Simulation summary

Compound	Symmetry	Theory	Density of states within about 0.4 eV of the Fermi level [states/eV per atom]	Energy of mixing from HfN and HfC in the Fm-3m structure [meV/atom]
Hf4C3N	Pm-3m	DFT (PBE)	0.178	-58.58